{"compound": "[Fe(C2H5O7P2)(OH)(H2O)3]− in water", "system": "octahedral, sextet, ligand bound by 2 phosphoryl O, protonated at alcohol O and phosphoryl O; ligand, in any protonation state: 1-hydroxyethane-1,1-diphosphonate", "method": "B3LYP-D4/C-PCM with no outer waters", "shortest bond length from Fe to the ligand's phosphoryl O [Å]": 1.951, "longest bond length from Fe to the ligand's phosphoryl O [Å]": 1.964, "length of the Fe–O(H) bond [Å]": 1.880, "length of the shortest Fe–OH₂ bond [Å]": 2.178, "d_max(Fe–OH2) [Å]": 2.200}